First-principles data

amorphous HfO2 surface with OH at an areal density of 6.7 nm⁻², C atom (in CH2O; bonded to 2 H and O, and to O of the surface) of reacted HCHO (turned into CH3O2 (with OH from the slab, on Hf)), 0.84 nm⁻² coverage by PBEsol ΔSCF on r2SCAN+rVV10 geometries (remark: its lab check passed, but had no case like this; one small patch, and a learned potential made the glass; other products may be lower) -> BE(C 1s) relative to E_vac of the surface prior to adsorption (single-line experimental calibration) 291.82 eV
gaseous SiF3(NH2), name: aminotrifluorosilane by binary-encounter-Bethe (BEB) theory on Hartree-Fock orbitals with an ωB97M-V threshold (remark: not checked against measurements) -> total electron-impact ionization cross section Q_ion(100 eV) 7.05 Å², total electron-impact ionization cross section Q_ion(200 eV) 6.37 Å², total electron-impact ionization cross section Q_ion(500 eV) 4.15 Å², total electron-impact ionization cross section Q_ion(1000 eV) 2.63 Å²
polar orthorhombic Hf0.5Zr0.5O2 with Ce substituting for 6.25% of the cations, (111) layer biaxially strained by +2%, one Hf15Zr15Ce2O64 quasirandom cell, no configurational averaging by r2SCAN+rVV10 -> average Bader charge per Ce atom 2.42 e, average Bader charge per Hf atom 2.74 e, average Bader charge per Zr atom 2.69 e, average Bader charge per O atom -1.35 e
O vacancy with added 2 H near the interface of orthorhombic Hf0.5Zr0.5O2(100) on amorphous SiO2, 0.3 Å from interface 1, on the orthorhombic Hf0.5Zr0.5O2 side by TASK (remark: one site in one model; a metastable level in HSE06; the passivant doesn't stay bonded at the defect; the same calculation in HSE06 missed its lab check) -> position of the +4/+3 level above the valence-band top of orthorhombic Hf0.5Zr0.5O2 3.79 eV, position of the +3/+2 level above the valence-band top of orthorhombic Hf0.5Zr0.5O2 0.28 eV
cassiterite (tin(IV) oxide), titanium dopant on a tin site, charge +1, spin 1/2, about C2v symmetry, nucleus: Sn with 6 O at 2.05 to 2.10 Å, 4.76 Å from the atom with the most spin by PBEsol on HSE06 geometries (remark: the isotropic part lacks core polarization) -> isotropic component of the tin-119 hyperfine tensor 27.0 MHz, axial component b of the tin-119 hyperfine tensor (A∥ = A_iso + 2b) 0.41 MHz
amorphous indium gallium oxide with an atomic In:Ga ratio of 3:1, O atom (bonded to 2 In and 1 Ga; 3.83 Å from the defect) at an O vacancy holding one H (charge +1; as H on metal; the missing O was bonded to 3 In and 1 Ga; nearest metals Ga at 1.8 Å, In at 2.3 Å, In at 2.4 Å, In at 2.8 Å and In at 3.7 Å) by HSE06 on r2SCAN geometries (remark: such values missed their lab check; a learned potential made the glass) -> ¹⁷O NMR quadrupolar coupling parameter C_Q 5.52 MHz
a-In–Ga–Zn–O with cation ratio In:Ga:Zn = 1:1:4, 10 non-hydroxyl O atoms (those within 4 Å of the defect) at interstitial H (charge -1; as a hydroxyl; nearest metals In at 2.4 Å, Zn at 2.5 Å, In at 2.6 Å, Zn at 2.6 Å and Ga at 3.5 Å) by r²SCAN (remark: not checked against measurements; a learned potential made the glass; it may ionize in a larger cell; metals trap two of the electrons, and in HSE06 such forms are almost never as stable as charge +1; without the cell's charged background, about 0.2 eV higher per unit of positive charge) -> average defect-induced change in the initial-state O 1s binding energy of the same atoms -0.17 eV
α-aluminum(III) oxide, phosphorus dopant on an aluminum site, total magnetic moment 0 μB for q = +2 and 1 μB for q = +1 by HSE (remark: one charge is never the lowest (negative U); such barriers missed their lab check, and real ones can be far lower) -> Eb,p (classical, CC diagram, q = +1 before capture) 0.98 eV
Ia-3 In2O3 with 9.5×10²⁰ Y atoms/cm³ occupying 3.12% of the In positions, ordered array of neutral impurities, 6 nearest-neighbor O, pure host's r2SCAN lattice, local symmetry 2, spin-orbit coupling neglected by r²SCAN (remark: not checked against measurements; another form is close in energy, and other methods may prefer it) -> v_doped/v_undoped (conduction band velocity, supercell folding corrected, at the filling level for one electron per dopant) 0.98, fraction of spectral weight remaining in the unfolded conduction band at the one-electron-per-dopant filling level 97 %, Y contribution to the conduction band at the energy reached by filling it with one electron per dopant 0.5 %, CB weight on replaced host atom (undoped, at EF for n = N_dopant) 1.7 %
a single Cu adatom at an A step (with a square microfacet) of Ir(111) by RPBE (remark: the same calculation in r2SCAN+rVV10 missed its lab check on metal adatoms) -> atomic adsorption energy at the ascending step edge, relative to the free atom (negative if bound) -3.541 eV
orthorhombic CaMgPd in Pnma, orthorhombic, at the r2SCAN equilibrium geometry, lattice constants ordered b < a < c by HSE -> ballistic-limit conductance per cross-sectional area, current crossing the (111) plane 0.507 ×10¹⁵ S/m²
4H-structured PbHfO3, stress-free, space group Cc by HSE06 on r2SCAN+rVV10 geometries (remark: not checked against measurements; the 4H hexagonal cell's phonons weren't tested) -> theoretical band gap 4.41 eV
β-Si3N4(0001) surface with 6.0 NH2/nm² and 6.0 NH/nm², reaction N-Hf(NMe2)3* + N2H4 → N-Hf(NMe2)2(NHNH2)* + HNMe2 (co-reactant's ligand exchange; following N-H* + Hf(NMe2)4 → N-Hf(NMe2)3* + HNMe2; the grafted Hf is bonded to one NH and one NH2 of the surface), 1.50 nm² surface cell by transition-state theory on RPBE//r2SCAN+rVV10 (remark: r2SCAN+rVV10 missed its lab check on barriers; a higher saddle may lie on the way) -> log10 k (s⁻¹) for barrier crossing from the adsorbed state, 100 °C -4.5, log10 k (s⁻¹) for barrier crossing from the adsorbed state, 200 °C -0.8, log10 k (s⁻¹) for barrier crossing from the adsorbed state, 300 °C 1.6, log10 k (s⁻¹) for barrier crossing from the adsorbed state, 400 °C 3.3
one H atom captured in an O vacancy in a-InGaZnO_x (In:Ga:Zn = 1:1:2), charge state +1, H–Zn bond 1.71 Å, H–In bonds 1.99 and 2.45 Å, shortest H–O distance 2.61 Å by r²SCAN (remark: a learned potential made the glass; this method's wavenumbers just missed their lab check) -> highest H vibrational frequency in the harmonic approximation 1394 cm⁻¹, net charge on H by Bader partitioning -0.48 e
amorphous In-Ga-Zn oxide (In:Ga:Zn = 2:3:1), Ga atom (neighbours O at 1.82, 1.83 and 1.88 Å; H at 1.54 Å; nearest metal Ga at 2.95 Å; 1.54 Å from the defect) at an O vacancy holding one H (charge -1; as H on metal; the missing O was bonded to 1 In and 2 Ga; nearest metals Ga at 1.8 Å, Ga at 1.8 Å, In at 2.1 Å, Ga at 3.6 Å and Ga at 3.6 Å) by r2SCAN ΔSCF (remark: not checked against measurements; a learned potential made the glass; it may ionize in a larger cell; metals trap two of the electrons, and in HSE06 such forms are almost never as stable as charge +1; without the cell's charged background, about 0.2 eV higher per unit of positive charge) -> Ga 2p XPS binding energy shift vs. the mean over Ga atoms in the defect-free film -0.37 eV
gas-phase Ni(O)H fragmenting into NiO and atomic hydrogen by CCSD(T)//ωB97X-D3(BJ) (remark: not checked against measurements; a ground state's spin is unsure) -> energy required to break the bond at T = 0 K 1.80 eV
(101)-oriented α-cristobalite SiO2 with a single-silanol surface concentration of 4.9 × 10¹⁴ cm⁻², C atom (in C6H20InN3; bonded to 3 H and N; 1.5 Å above the adsorbate-free surface's top heavy atom; one of 5 alike) of reacted In(NMe2)3 (turned into C6H20InN3 (with H2 from the slab, on O)), 0.61 nm⁻² coverage by r2SCAN on r2SCAN+rVV10 geometries (remark: other products may be lower) -> ground-state q_Bader(C) 0.33 e, q_Bader(C) with the core hole (hole charge included) -0.77 e, ΔN_Bader of the adsorbate (core-hole state minus ground state, overestimates charge transfer) 0.09, initial-state ΔBE(C 1s) range across like atoms (max − min) 0.72 eV
hydroxylated monoclinic ZrO2(-111) with 4.5 bridging OH nm⁻², reaction SiMe3(NMe2) → SiMe3* + NMe2* (SiMe3(NMe2) = (dimethylamino)trimethylsilane), 1.33 nm² supercell by r2SCAN+rVV10 (remark: this method missed its lab check on barriers; includes a rearrangement of the surface; the saddle may be that of another motion) -> activation barrier from the adsorbed state 1.27 eV
electron-induced cleavage of a free AlH(NCO) molecule into neutral AlH, the NCO⁺ fragment ion and 2 outgoing electrons by CCSD(T)//ωB97X-D3(BJ) (remark: not checked against measurements) -> 0 K thermochemical threshold energy 15.46 eV
cubic BAs in F-43m, Fe on B's site, with the pure elements as reservoirs by rev-vdW-DF2 with HSE06 band edges (remark: not checked against measurements) -> ΔHf (EF = E_VBM + Eg/2) 2.50 eV, stable charge state q at midgap EF 0.00 e
amorphous gallium zinc oxide with an atomic Ga:Zn ratio of 5:1, Zn atom (bonded to 4 O; to 5 O without the defect; 2.54 Å from the defect) at an O vacancy (charge +2; the missing O was bonded to 2 Ga and 2 Zn; nearest metals Ga at 2.2 Å, Ga at 2.4 Å, Zn at 2.5 Å, Zn at 2.7 Å and Ga at 3.0 Å) by HSE06 on r2SCAN geometries (remark: such values missed their lab check; a learned potential made the glass; includes a lasting rearrangement of the glass; the sign means little, as η is near 1) -> ⁶⁷Zn quadrupole coupling C_Q (eQV_zz/h) 16.9 MHz
O-site F dopant in low-density a-InGaZnO4 (5.24 g/cc), O site, d(Ga–O) = 1.81, 1.85 Å and d(Zn–O) = 2.01 Å in the defect-free cell by HSE06 (relaxed in HSE06) (remark: a learned potential made the glass; not checked against measurements; one site in one model; may include the glass's own relaxation; the ion has left its site, so it's more like an interstitial near a neutral vacancy) -> Ec − ε(+/−) -0.53 eV
O vacancy near the HfO2/SiO2/Si0.75Ge0.25(001) interface (Si0.75Ge0.25 strained to Si), 0.3 Å into the Si0.75Ge0.25 from interface 1, the upper (001) face of Si0.75Ge0.25 against SiO2, total charge 0, reaction: among the atoms of Si-Si + HCl, a step that breaks Si-Si and O-H and forms Si-H and Si-H by HISS + transition-state theory with a kT/h prefactor (remark: one path at one site in one model; a more direct path may be much lower; not checked against measurements) -> log10 of the forward rate constant (s⁻¹) from the ZPE-corrected barrier at 125 °C -11.7, log10 of the forward rate constant (s⁻¹) from the ZPE-corrected barrier at 400 °C -1.4
a-In–Ga–Zn–O with cation ratio In:Ga:Zn = 1:3:6, O atom (bonded to 2 In and 2 Zn; 2.82 Å from the defect) at interstitial H (charge +1; as a hydroxyl; nearest metals Zn at 2.4 Å, Zn at 2.5 Å, Zn at 2.6 Å, Zn at 2.8 Å and Zn at 2.9 Å) by HSE06 on r2SCAN geometries (remark: such values missed their lab check; a learned potential made the glass; includes a lasting rearrangement of the glass) -> ¹⁷O NMR quadrupolar coupling parameter C_Q 2.83 MHz